When the (110) surface of NbTe4 [P4/mcc] (18.7 Å film) is calculated with PBEsol (remark: doubtful: it includes the strain energy of another functional's geometry), the specific surface energy is 0.3 J/m2.
We ran PBEsol on the (010) marcasite-type RuAs$_2$ surface (9.3 Å thick) and found that its specific surface energy is 1.6 J/m2.
We ran revPBE on the (11$\bar{2}$0) hexagonal ordered TaAs$_{0.5}$P$_{0.5}$ surface [P$\bar{6}$m2] (6.6 Å thick) (remark: doubtful: it includes the strain energy of another functional's geometry) and found that its specific surface energy is 2.2 J/m2.
We ran PBE on the (010) monoclinic Si$_2$CGe surface [Cm] (5.2 Å thick) (remark: doubtful: it includes the strain energy of another functional's geometry) and found that its specific surface energy is 0.9 J/m2.
When the (110) surface of VMn [Pm-3m] (8.1 Å film) is calculated with LDA (remark: doubtful), the specific surface energy is 3.7 J/m2.
We ran EAM (force field) on the (110) surface of L10 PdPt [P4/mmm] (9.7 Å film) and found that its specific surface energy is 2.0 J/m2.
We ran PBE on the (100) D023 ZrAl$_3$ surface [I4/mmm] (6.0 Å thick) (remark: doubtful: it includes the strain energy of another functional's geometry) and found that its specific surface energy is 1.7 J/m2.
When the (010) orthorhombic TiMo$_2$ surface [Fmmm] (4.6 Å thick) is calculated with PET-OMat-S (machine-learned potential), the specific surface energy is 2.3 J/m2.
We ran PBE on the (110) orthorhombic WMoN surface [Imma] (7.4 Å thick) (remark: doubtful: it includes the strain energy of another functional's geometry) and found that its specific surface energy is 2.7 J/m2.
When the (100) orthorhombic RuSeTe surface [Pmn2$_1$] (9.8 Å thick) is calculated with r2SCAN (remark: doubtful: it includes the strain energy of another functional's geometry), the specific surface energy is 1.2 J/m2.
When the (100) surface of LaY3P4 [I4/mmm] (8.7 Å film) is calculated with MACE-MPA-0 (machine-learned potential), the specific surface energy is 0.7 J/m2.
We ran r2SCAN on the (110) face-centered cubic Au surface (5.7 Å thick) and found that its specific surface energy is 1.1 J/m2. In the lab, Au (Fm-3m) shows a mean surface energy of 1.41 J/m² (at melting point, in vacuum, zero creep).
When the (110) fcc LaH$_3$ surface (9.8 Å thick) is calculated with PBE, the specific surface energy is 0.8 J/m2.
We ran revPBE+D3(BJ) on the (010) surface plane of güggenite (MgCu$_2$O$_3$) (9.5 Å thick) (remark: doubtful: it includes the strain energy of another functional's geometry) and found that its specific surface energy is 1.8 J/m2.
We ran PBEsol on the (11-20) surface of TiMoAlC [P-3m1] (4.5 Å film) and found that its specific surface energy is 2.8 J/m2.
When the (0001) hexagonal Co$_3$Si surface [P6$_3$/mmc] (3.9 Å thick) is calculated with optB88-vdW (remark: doubtful: it includes the strain energy of another functional's geometry), the specific surface energy is 2.3 J/m2.
When the (010) orthorhombic In$_3$P$_2$As surface [Imm2] (19.2 Å thick) is calculated with PBE, the specific surface energy is 0.6 J/m2.
When the (100) orthorhombic PtNiGe surface [Pmmn] (9.8 Å thick) is calculated with PBE (remark: doubtful: it includes the strain energy of another functional's geometry), the specific surface energy is 1.0 J/m2.
When the (110) surface of AgTaS3 [Cmcm] (9.7 Å film) is calculated with PET-OMAD-S (machine-learned potential), the specific surface energy is 0.9 J/m2.
We ran r2SCAN on the (001) orthorhombic MgHf$_2$O$_5$ surface [Cmcm] (15.5 Å thick) and found that its specific surface energy is 1.9 J/m2.
We ran MACE-MPA-0 (machine-learned potential) on the (11$\bar{2}$0) rhombohedral ordered ZnS$_{0.4}$Se$_{0.4}$Te$_{0.2}$ surface [R3m] (4.0 Å thick) and found that its specific surface energy is 0.2 J/m2.
We ran PBEsol on the (001) monoclinic AgAsO$_2$ surface [C2] (12.6 Å thick) and found that its specific surface energy is 0.3 J/m2.
We ran r2SCAN+D3(BJ) on the (001) surface of Ca2CuO3 [Immm] (6.0 Å film) (remark: doubtful: it includes the strain energy of another functional's geometry) and found that its specific surface energy is 1.1 J/m2.
When the (100) tetragonal Sr$_2$TiSnO$_6$ surface [P4/mbm] (8.5 Å thick) is calculated with PBE, the specific surface energy is 0.9 J/m2.
When the (100) orthorhombic Ag$_2$CuSn surface [Pmn2$_1$] (7.1 Å thick) is calculated with PBE, the specific surface energy is 0.6 J/m2.
When the (100) tetragonal ordered W$_{0.5}$Mo$_{0.5}$B surface [I$\bar{4}$m2] (4.7 Å thick) is calculated with MACE-MPA-0 (machine-learned potential), the specific surface energy is 3.3 J/m2.
We ran PET-MAD-S 1.6 (machine-learned potential) on the (110) tetragonal RuAl$_2$ surface [I4/mmm] (4.4 Å thick) and found that its specific surface energy is 1.9 J/m2.
When the (11$\bar{2}$0) hexagonal NaBeAs surface [P6$_3$/mmc] (5.7 Å thick) is calculated with PBEsol, the specific surface energy is 0.9 J/m2.
When the (100) surface of LaPd2As2 [I4/mmm] (8.7 Å film) is calculated with PBE, the specific surface energy is 1.0 J/m2.
When the (11$\bar{2}$0) hexagonal Nb$_3$VN$_4$ surface [P$\bar{6}$m2] (4.4 Å thick) is calculated with PBE, the specific surface energy is 2.8 J/m2.
When the (100) monoclinic MgCd$_2$Zn$_3$O$_6$ surface [C2] (15.2 Å thick) is calculated with PBE, the specific surface energy is 0.8 J/m2.
When the (010) monoclinic Ba$_2$LaNbO$_6$ surface [C2/m] (9.1 Å thick) is calculated with PBEsol, the specific surface energy is 1.1 J/m2.